{"compound": "hydroxylated hexagonal La₂O₃(0001) with a surface OH concentration of 10.0 × 10¹⁴ cm⁻²", "system": "surface O atom (bonded to H and 2 La, and to Ti of the adsorbate; 0.1 Å above the adsorbate-free surface's top heavy atom) beside the adsorbed product of the step O-Ti(NMe2)3* + H2O → O-Ti(NMe2)2(OH)* + HNMe2 (earlier: Ti(NMe2)4 binds at O-H and loses NMe2 as HNMe2), adsorption density 0.83 nm⁻²", "method": "r²SCAN+rVV10", "remark": "one of several forms of this termination; the surface is metastable, as it has a lower form; the product may have lower forms", "bond length O-H [Å]": 0.96, "shortest bond length O-La [Å]": 2.55, "longest bond length O-La [Å]": 2.64, "bond length O-Ti (to the adsorbate) [Å]": 2.11}
{"compound": "hydroxylated wurtzite ZnO(101̄0) (OH_t 3.0 nm⁻², OH_br 3.0 nm⁻², H₂O 3.0 nm⁻²)", "system": "surface O atom (bonded to H and Zn, and to Zr of the adsorbate; donating an H bond to O; level with the adsorbate-free surface's top heavy atom) beside the adsorbed product of the step O-H* + Zr(NMe2)4 → O-Zr(NMe2)3* + HNMe2, adsorption density 0.75 nm⁻²", "method": "r²SCAN+rVV10", "remark": "the product may have lower forms", "bond length O-H [Å]": 0.99, "bond length O-Zn [Å]": 1.94, "bond length O-Zr (to the adsorbate) [Å]": 2.13, "hydrogen-bond length from H to its acceptor (donated to O) [Å]": 1.74}
{"compound": "hydroxylated (1̄11) face of monoclinic-phase HfO₂ bearing 2.3 terminal and 2.3 bridging OH groups per square nanometer", "system": "O atom (in GaHO; bonded to H and Ga, and to Hf of the surface) of the adsorbed product of the step O-H* + O-Ga(OH)2* → (O)2Ga(OH)* + H2O (earlier: GaMe3 binds at O-H and loses Me as CH4, then H2O replaces the grafted group's Me with OH, releasing CH4 (twice)), adsorption density 0.76 nm⁻²", "method": "r²SCAN+rVV10", "remark": "the product may have lower forms", "bond length O-H [Å]": 0.97, "bond length O-Ga [Å]": 1.86, "bond length O-Hf (to the surface) [Å]": 2.33, "height above the adsorbate-free surface's top heavy atom [Å]": 0.6}
{"compound": "SiO₂(101) (α-cristobalite, single SiOH: 4.9 nm⁻²)", "system": "O atom (in Cl2HOV; bonded to H and V; accepting an H bond from O) of the adsorbed product of the step O-VCl3* + H2O + H2O → O-VCl2(OH)* + HCl + H2O (earlier: VCl4 binds at O-H and loses Cl as HCl), adsorption density 0.61 nm⁻²", "method": "r²SCAN+rVV10", "remark": "the product may have lower forms", "bond length O-H [Å]": 0.97, "bond length O-V [Å]": 1.82, "hydrogen-bond length from H to its acceptor (accepted from O) [Å]": 1.84, "height above the adsorbate-free surface's top heavy atom [Å]": 1.4}